formula; space group; system; method; remark; ⁹¹Zr principal hyperfine coupling constant of smallest magnitude [MHz]; ⁹¹Zr principal hyperfine coupling constant of intermediate magnitude [MHz]; largest-magnitude principal value of the ⁹¹Zr hyperfine tensor [MHz]
m-ZrO₂; -; Mg replacing Zr (Mg_Zr), charge -1, spin 1/2, about C1 symmetry, nucleus: Zr with 7 O at 2.03 to 2.25 Å, 2.2 Å from the atom with the most spin; HSE06; "this charge is never the stable one; the isotropic part is numerically unsure by about 3 MHz; the isotropic part lacks core polarization"; 11.1; 11.5; 13.4
ordered Hf₀.₅Zr₀.₅O₂; Pc; Sb replacing Hf (Sb_Hf), polar orthorhombic phase, Hf and Zr in alternate (001) planes, charge -2, spin 1/2, about C1 symmetry, nucleus: Zr with 7 O at 2.13 to 2.35 Å, with the most spin; HSE06; "hardly checked against measurements for such a metal; this charge is never the stable one; a lower, rearranged state exists; much of the isotropic part may be the PAW potential's error; the isotropic part is numerically unsure by about 3 MHz; the orbital term is left out, and may be large; the isotropic part lacks core polarization"; 27.8; 47.6; 59.8